non-crystalline InGaZnO4 formed by cooling at 3 kelvin per picosecond, O atom (bonded to 2 In and 1 Zn; 2.00 Å from the defect) at interstitial H (charge -1; as a hydroxyl; nearest metals Ga at 2.4 Å, In at 2.4 Å, Zn at 2.4 Å, In at 2.7 Å and Ga at 3.4 Å); r2SCAN (remark: such values missed their lab check; a learned potential made the glass; metals trap two of the electrons, and in HSE06 such forms are almost never as stable as charge +1; includes a lasting rearrangement of the glass); oxygen-17 quadrupolar coupling C_Q 5.37 MHz; EFG tensor asymmetry 0.63
glassy In2O3, O atom (bonded to 4 In at 2.06 to 2.32 Å), quenched sample no. 3, free of defects; r2SCAN (remark: such values missed their lab check; a learned potential made the glass); oxygen-17 quadrupolar coupling C_Q -1.47 MHz; EFG tensor asymmetry 0.56
non-crystalline In–Ga–Zn oxide with [In]:[Ga]:[Zn] = 1:3:2, O atom (bonded to 1 Ga and 2 Zn at 1.81 to 1.96 Å), quenched sample no. 3, free of defects; LAK on r2SCAN geometries (remark: such values missed their lab check; a learned potential made the glass; the sign means little, as η is near 1); oxygen-17 quadrupolar coupling C_Q -3.36 MHz
amorphous In-Zn oxide (In:Zn = 5:1), O atom (bonded to 3 In; 3.46 Å from the defect) at interstitial H (charge +1; as a hydroxyl; nearest metals In at 2.5 Å, In at 2.6 Å, In at 2.7 Å, In at 2.9 Å and In at 3.0 Å); HSE06 on r2SCAN geometries (remark: such values missed their lab check; a learned potential made the glass); oxygen-17 quadrupolar coupling C_Q 5.05 MHz
amorphous In-Ga-O with In:Ga = 3:1, O atom (bonded to 2 In and 1 Ga; 3.20 Å from the defect) at an O vacancy (charge +2; the missing O was bonded to 3 In; nearest metals In at 2.3 Å, In at 2.4 Å, In at 2.5 Å, In at 2.8 Å and Ga at 3.7 Å); r2SCAN (remark: such values missed their lab check; a learned potential made the glass); oxygen-17 quadrupolar coupling C_Q 5.08 MHz; EFG tensor asymmetry 0.38
non-crystalline In–Ga–Zn oxide with [In]:[Ga]:[Zn] = 1:4:1, O atom (bonded to 1 In and 2 Ga; 3.08 Å from the defect) at interstitial H (charge +1; as a hydroxyl; nearest metals Ga at 2.3 Å, Zn at 2.5 Å, Ga at 2.5 Å, Ga at 2.5 Å and Zn at 2.8 Å); r2SCAN (remark: such values missed their lab check; a learned potential made the glass); oxygen-17 quadrupolar coupling C_Q 5.19 MHz; EFG tensor asymmetry 0.73
amorphous Ga-Zn oxide (Ga:Zn = 1:1), O atom (bonded to 2 Ga and 1 Zn at 1.83 to 1.98 Å) (the higher in coupling of 2 such), defect-free, quenched sample 1; r2SCAN (remark: such values missed their lab check; a learned potential made the glass); oxygen-17 quadrupolar coupling C_Q 5.75 MHz; EFG tensor asymmetry 0.54
amorphous In-Ga-Zn oxide (In:Ga:Zn = 3:2:1), O atom (of a hydroxyl; neighbours Ga at 1.92 Å (which has 5 O), In at 2.26 Å (6 O), In at 2.54 Å (6 O); H at 1.028 Å; 1.03 Å from the defect) at interstitial H (charge -1; as a hydroxyl; nearest metals Ga at 2.3 Å, Zn at 2.5 Å, Ga at 2.6 Å, In at 2.8 Å and In at 2.8 Å); LAK on r2SCAN geometries (remark: such values missed their lab check; a learned potential made the glass; metals trap two of the electrons, and in HSE06 such forms are almost never as stable as charge +1; includes a lasting rearrangement of the glass); oxygen-17 quadrupolar coupling C_Q 4.28 MHz; EFG tensor asymmetry 0.33
non-crystalline In–Ga–Zn oxide with [In]:[Ga]:[Zn] = 3:1:2, O atom (bonded to 2 In and 1 Ga at 1.82 to 2.13 Å), quenched sample no. 3, free of defects; HSE06 on r2SCAN geometries (remark: such values missed their lab check; a learned potential made the glass); oxygen-17 quadrupolar coupling C_Q 4.97 MHz
amorphous In-Ga-Zn oxide (In:Ga:Zn = 3:1:1), O atom (bonded to 4 In; 2.90 Å from the defect) at interstitial H (charge +1; as a hydroxyl; nearest metals In at 2.5 Å, Ga at 2.6 Å, In at 2.7 Å, In at 2.7 Å and In at 2.8 Å); r2SCAN (remark: such values missed their lab check; a learned potential made the glass); oxygen-17 quadrupolar coupling C_Q -3.09 MHz; EFG tensor asymmetry 0.50
non-crystalline In–Ga–Zn oxide with [In]:[Ga]:[Zn] = 4:1:1, O atom (bonded to 1 In, 1 Ga and 1 Zn; to 2 In, 1 Ga and 1 Zn without the defect; 3.52 Å from the defect) at interstitial H (charge -1; as a hydroxyl; nearest metals Ga at 2.5 Å, In at 2.6 Å, In at 2.7 Å, Ga at 2.8 Å and In at 3.1 Å); HSE06 on r2SCAN geometries (remark: such values missed their lab check; a learned potential made the glass; metals trap two of the electrons, and in HSE06 such forms are almost never as stable as charge +1; includes a lasting rearrangement of the glass); oxygen-17 quadrupolar coupling C_Q 5.15 MHz
non-crystalline In–Ga–Zn oxide with [In]:[Ga]:[Zn] = 2:3:1, O atom (bonded to 1 In, 1 Ga and 1 Zn at 1.80 to 2.13 Å), quenched sample no. 2, free of defects; LAK on r2SCAN geometries (remark: such values missed their lab check; a learned potential made the glass); oxygen-17 quadrupolar coupling C_Q 5.77 MHz
non-crystalline In–Ga–Zn oxide with [In]:[Ga]:[Zn] = 1:2:1, O atom (bonded to 3 Ga; 3.32 Å from the defect) at an O vacancy (charge 0; the missing O was bonded to 3 Ga; nearest metals Ga at 1.6 Å, Ga at 1.6 Å, Ga at 2.4 Å, Ga at 3.2 Å and Zn at 3.4 Å); r2SCAN (remark: such values missed their lab check; a learned potential made the glass); oxygen-17 quadrupolar coupling C_Q 6.04 MHz; EFG tensor asymmetry 0.08
amorphous Ga2O3, O atom (bonded to 3 Ga; 3.59 Å from the defect) at an O vacancy (charge +2; the missing O was bonded to 3 Ga; nearest metals Ga at 1.8 Å, Ga at 2.2 Å, Ga at 2.4 Å, Ga at 2.4 Å and Ga at 3.2 Å); LAK on r2SCAN geometries (remark: such values missed their lab check; a learned potential made the glass; includes a lasting rearrangement of the glass); oxygen-17 quadrupolar coupling C_Q 5.78 MHz
amorphous In-Ga-Zn oxide (In:Ga:Zn = 10:1:1), O atom (bonded to 3 In and 1 Zn; 3.94 Å from the defect) at interstitial H (charge +1; as a hydroxyl; nearest metals In at 2.5 Å, In at 2.7 Å, Zn at 2.7 Å, In at 2.9 Å and In at 3.1 Å); HSE06 on r2SCAN geometries (remark: such values missed their lab check; a learned potential made the glass); oxygen-17 quadrupolar coupling C_Q -2.56 MHz
amorphous In-Ga-O with In:Ga = 1:2, O atom (bonded to 2 In and 1 Ga at 1.87 to 2.05 Å), quenched sample no. 1, free of defects; r2SCAN with semicore states (remark: such values missed their lab check; a learned potential made the glass); oxygen-17 quadrupolar coupling C_Q 5.24 MHz